Calculated properties

GGA-PBEsol predicts that monoclinic LuScO4 (Cm, #8) has a mean distance from the Sc site to its 7 nearest neighbours of 2.185 Å.